DFT results

Within HISS, the Ti interstitial (Ti(i)) in 4H-SiC (net spin moment: 3 μB for charge +1, 2 μB for charge 0) (remark: the spin is unsure; this method missed its lab check) is found to have an E(+/0) - E_VBM of 3.33 eV and a donor ionization energy (+/0) of 0.35 eV.
The B interstitial (B(i)) in CuAu-ordered Ga0.5Al0.5As (atomically ordered alloy) was studied in G0W0 from r2SCAN + r2SCAN relaxation energies (remark: a lower state may be missing; not converged with the cell's size; not checked against measurements), where its E(+/−) - E_VBM equals 1.32 eV.
Within DFT-HSE06, a Ni-for-B substitution (NiB) in zinc-blende BN (ground-state configuration in each charge state) (remark: not checked against measurements) is found to have an E(+/0) - E_VBM of 0.15 eV, a rate of change with pressure of ET − EV for the (+1/0) level of 3 meV/GPa and a pressure coefficient of the (+1/0) transition level relative to the conduction band, as depth below the CBM of 0 meV/GPa.
Within DD-RSH-CAM, Ni on Ga's site in beta-Ga2O3 [C2/m] (on the 4i site with 6 O neighbours at a mean 2.00 Å) (remark: less sure for a partly filled d or f shell; the host's gap may be too wide; this method missed its lab check) is found to have an E(+/0) - E_VBM of 1.58 eV, a donor ionization energy (+/0) of 4.16 eV, an acceptor ionization energy (0/−) of 2.52 eV and an E_CBM - E(0/−) of 3.22 eV.
Within dielectric-dependent range-separated hybrid r2SCAN, free-standing 2H-WSe2 monolayer with Nb at the Se site (remark: such values missed their lab check) is found to have an E(+/0) - E_VBM of 1.05 eV, a donor ionization energy (+/0) of 1.53 eV, a (+1/0) transition level referenced to vacuum of -4.72 eV, an acceptor ionization energy (0/−) of 2.32 eV, an E_CBM - E(0/−) of 0.26 eV and a (0/-1) transition level referenced to vacuum of -3.45 eV.
Ta on Al's site in zinc-blende AlP [F-43m] was studied in r2SCAN with HSE06 band edges (remark: spin-orbit coupling matters here, and is left out; less sure for a partly filled d or f shell), where its E(2+/+) - E_VBM equals 0.80 eV, its E_CBM - E(2+/+) equals 1.48 eV, its E(+/0) - E_VBM equals 1.38 eV and its donor ionization energy (+/0) equals 0.90 eV.
free-standing 2H-MoTe2 monolayer with Sn at the Mo site was studied in rev-vdW-DF2 (remark: such values missed their lab check), where its E(+/0) - E_VBM equals 0.01 eV, its donor ionization energy (+/0) equals 1.10 eV, its (+1/0) transition level referenced to vacuum equals -5.07 eV, its acceptor ionization energy (0/−) equals 0.60 eV, its E_CBM - E(0/−) equals 0.51 eV and its (0/-1) transition level referenced to vacuum equals -4.48 eV.
Interstitial Cr in C [Fd-3m] was studied in r2SCAN with HSE06 band edges (remark: a lower state may be missing; less sure for a partly filled d or f shell; an unsure finite-size correction; the host's gap may be too narrow), where its E(2+/+) - E_VBM equals 0.60 eV and its E_CBM - E(2+/+) equals 4.69 eV.
Si on an outer site of N in free-standing monolayer MoSi2N4 was studied in DFT-HSE06 (remark: a shallow level, mostly set by the cell's size; depends on the cell's size; such values missed their lab check), where its acceptor ionization energy (0/−) equals 0.44 eV, its E_CBM - E(0/−) equals 1.84 eV and its (0/-1) transition level referenced to vacuum equals -5.36 eV.
Within DD-RSH-CAM, a Zn-for-Hf substitution (ZnHf) in 1T-HfS2 is found to have an E(0/2−) - E_VBM of 0.65 eV and an E_CBM - E(0/2−) of 1.39 eV.
Within DFT-HSE06, the Cl interstitial (Cl(i)) in ceria (CeO2) [Fm-3m, No. 225] (remark: a lower state may be missing; r2SCAN misplaces the host's 4f levels; the host's gap may be too narrow; this method missed its lab check) is found to have an E(3+/+) - E_VBM of 1.11 eV, an E_CBM - E(3+/+) of 2.52 eV, an E(+/−) - E_VBM of 1.64 eV and an E_CBM - E(+/−) of 1.99 eV.
Within rev-vdW-DF2, substitutional Mo on the W site next to S vacancy in freestanding 2H-WS2 monolayer (remark: such values missed their lab check) is found to have an acceptor ionization energy (0/−) of 1.61 eV, an E_CBM - E(0/−) of 0.25 eV and a (0/-1) transition level referenced to vacuum of -4.32 eV.
Within DD-r2SCAN, a P-for-Hf substitution (PHf) in monoclinic HfO2 [P2_1/c, No. 14] (total magnetic moment 0 μB for q = +1 and 1 μB for q = 0, metastable configuration at q = 0) (remark: one charge is never the lowest (negative U)) is found to have an E(+/0) - E_VBM of 5.64 eV and a donor ionization energy (+/0) of 0.94 eV.
Within DFT-HSE06, a Co-for-Ga substitution (CoGa) in wurtzite GaN (remark: less sure for a partly filled d or f shell; a charge may not be stable; the host's gap may be too narrow; this method missed its lab check) is found to have an E(+/0) - E_VBM of 0.10 eV and a donor ionization energy (+/0) of 3.11 eV.
A N vacancy (VN) in β-Si3N4 [P6_3/m, No. 176] (ground-state configuration in each charge state) was studied in DFT-HSE06 (remark: its two charges lie on unlike sites or axes; not checked against measurements), where its acceptor ionization energy (0/−) equals 3.00 eV, its rate of change with pressure of ET − EV for the (0/-1) level equals -4 meV/GPa and its pressure coefficient of the (0/-1) transition level relative to the conduction band, as depth below the CBM equals 18 meV/GPa.
F_Se in free-standing monolayer Janus 2H-WSSe was studied in dielectric-dependent range-separated hybrid r2SCAN (remark: such values missed their lab check), where its E(+/0) - E_VBM equals 1.31 eV, its donor ionization energy (+/0) equals 1.46 eV, its (+1/0) transition level referenced to vacuum equals -4.81 eV, its acceptor ionization energy (0/−) equals 2.37 eV, its E_CBM - E(0/−) equals 0.40 eV and its (0/-1) transition level referenced to vacuum equals -3.75 eV.
Within HSE06 + a hydrogenic model with r2SCAN's band mass, the Mg interstitial (Mg(i)) in ordered In0.75Al0.25As [P-43m, No. 215] (atomically ordered alloy) (remark: a lower state may be missing; spin-orbit coupling matters here, and is left out; this method missed its lab check) is found to have an E(2+/+) - E_VBM of 1.01 eV, an E_CBM - E(2+/+) of 0.02 eV, an E(+/0) - E_VBM of 1.04 eV and a donor ionization energy (+/0) of 0.00 eV.
Within DFT-HSE06, the B interstitial (B(i)) in wurtzite AlN (remark: a lower state may be missing; the host's gap may be too narrow; this method missed its lab check) is found to have an acceptor ionization energy (0/−) of 4.40 eV, an E_CBM - E(0/−) of 1.19 eV, an E(−/2−) - E_VBM of 4.95 eV, an E_CBM - E(−/2−) of 0.64 eV, an E(2−/3−) - E_VBM of 5.29 eV and an E_CBM - E(2−/3−) of 0.30 eV.
Within r2SCAN+rVV10+SOC, P substituting for Se in free-standing monolayer 1T-HfSe2 (remark: depends on the cell's size; one charge is never the lowest in HSE06 (negative U); such values missed their lab check) is found to have an E(+/0) - E_VBM of -0.70 eV, a donor ionization energy (+/0) of 1.48 eV and a (+1/0) transition level referenced to vacuum of -6.42 eV.
A Cr-for-In substitution (CrIn) in bixbyite In2O3 [Ia-3, No. 206] (at the In site with 6 O neighbors (average distance 2.19 Å), spin moment 1 μB in the +2 charge state and 2 μB in the +1 charge state) was studied in HISS (remark: this method missed its lab check), where its E(2+/+) - E_VBM equals 0.65 eV and its E_CBM - E(2+/+) equals 2.90 eV.
Within DD-RSH-CAM, the Ni interstitial (Ni(i)) in monoclinic ZrO2 [P2_1/c, No. 14] (remark: a lower state may be missing; less sure for a partly filled d or f shell; this method missed its lab check) is found to have an E(2+/+) - E_VBM of 4.03 eV, an E_CBM - E(2+/+) of 2.26 eV, an E(+/0) - E_VBM of 5.73 eV and a donor ionization energy (+/0) of 0.56 eV.
oxygen interstitial (O_i) in amorphous Ga-Zn oxide with Ga:Zn = 5:1 (at a site where it rests at charge 0 as a peroxide ion, with O bonded to Ga at 1.82 Å, and O bonded to Zn at 1.92 Å, Ga at 1.92 Å) was studied in DFT-r2SCAN (remark: a learned potential made the glass; not checked against measurements, and a related check on crystals missed; one site in one model), where its E(0/2−) - E_VBM equals 0.71 eV.
The Mo interstitial (Mo(i)) in rhombohedral YOF was studied in r2SCAN with HSE06 band edges (remark: a lower state may be missing; less sure for a partly filled d or f shell; an unsure finite-size correction; the host's gap may be too narrow), where its E(4+/3+) - E_VBM equals 1.89 eV, its E_CBM - E(4+/3+) equals 4.75 eV, its E(3+/2+) - E_VBM equals 2.21 eV and its E_CBM - E(3+/2+) equals 4.43 eV.
A Mg-for-Cu substitution (MgCu) in cuprite (Cu2O) (ground-state configuration in each charge state) was studied in DD-r2SCAN (remark: not checked against measurements), where its E(+/0) - E_VBM equals 1.34 eV, its rate of change with pressure of ET − EV for the (+1/0) level equals 10 meV/GPa and its pressure coefficient of the (+1/0) transition level relative to the conduction band, as depth below the CBM equals 11 meV/GPa.
Within dielectric-dependent range-separated hybrid r2SCAN, Sb on Se's site in free-standing monolayer 1T-PtSe2 (remark: such values missed their lab check) is found to have an E(+/0) - E_VBM of 0.42 eV, a donor ionization energy (+/0) of 2.05 eV, a (+1/0) transition level referenced to vacuum of -6.02 eV, an acceptor ionization energy (0/−) of 1.17 eV, an E_CBM - E(0/−) of 1.31 eV and a (0/-1) transition level referenced to vacuum of -5.28 eV.
Be on Ta's site in B-Ta2O5 [C2/c] was studied in G0W0 from r2SCAN + r2SCAN relaxation energies (remark: a charge may not be stable; the host's gap is unsure; the carriers probably lie mostly on the host's atoms; not converged with the cell's size; not checked against measurements), where its E(+/0) - E_VBM equals 1.73 eV.
Within DD-RSH-CAM, interstitial Ta in cubic SrTiO3 [Pm-3m] (remark: a lower state may be missing; spin-orbit coupling matters here, and is left out; less sure for a partly filled d or f shell; a charge may not be stable; this method missed its lab check) is found to have an E(4+/3+) - E_VBM of 3.87 eV and an E_CBM - E(4+/3+) of 0.40 eV.
Measurements on Ge (Fd-3m) find a defect level above the valence band of 0.05 eV (for Au, donor level) and a defect level below the conduction band of 0.71 eV (for Au, donor, level E1). Substitutional Au (AuGe) in Ge-I was studied in DD-RSH-CAM (remark: an unsure finite-size correction; spin-orbit coupling matters here, and is left out; less sure for a partly filled d or f shell; a charge may not be stable; this method missed its lab check), where its E(+/0) - E_VBM equals 0.08 eV and its donor ionization energy (+/0) equals 0.63 eV.
Within DFT-HSE06, oxygen interstitial (O_i) in amorphous In-Ga oxide with In:Ga = 2:1 (at a site where it rests at charge 0 as a peroxide ion, with O bonded to Ga at 2.02 Å, Ga at 2.02 Å, In at 2.30 Å, and O bonded to In at 2.20 Å, In at 2.21 Å) (remark: a learned potential made the glass; not checked against measurements, and a related check on crystals missed; one site in one model) is found to have an E(0/2−) - E_VBM of 1.67 eV.
A Ti-for-Hf substitution (TiHf) in ordered Hf0.5Zr0.5O2 [P2_1, No. 4] (atomically ordered alloy) was studied in DD-RSH-CAM (remark: less sure for a partly filled d or f shell; this method missed its lab check), where its acceptor ionization energy (0/−) equals 4.16 eV, its E_CBM - E(0/−) equals 2.58 eV, its E(−/2−) - E_VBM equals 5.74 eV and its E_CBM - E(−/2−) equals 1.00 eV.
An Ir-for-Si substitution (IrSi) in α-quartz SiO2 [P3_221, No. 154] (total magnetic moment 1 μB for q = -2 and 2 μB for q = -3, metastable configuration at q = -2) was studied in DD-r2SCAN (remark: the spin is unsure; an unsure charge correction), where its E(2−/3−) - E_VBM equals 8.14 eV and its E_CBM - E(2−/3−) equals 2.44 eV.
Pb on Mo's site in 2H-MoS2 [P63/mmc] was studied in DD-RSH-CAM (remark: spin-orbit coupling matters here, and is left out), where its acceptor ionization energy (0/−) equals 0.39 eV, its E_CBM - E(0/−) equals 1.08 eV, its E(−/2−) - E_VBM equals 0.96 eV and its E_CBM - E(−/2−) equals 0.50 eV.